Simulation summary

Within PBEsol, C2 Zr3(11$\bar{2}$0) surface (R$\bar{3}$m) (t$_{film}$ = 8.3 Å) is found to have a work function of 3.12 eV.